Calculated properties

compound	case	theory	optical absorption of the free-standing film at λ = 589 nm [%]	optical absorption of the free-standing film at λ = 193 nm [%]
Sn2SeTe	atomically thin sheet	PBEsol	15.51	6.659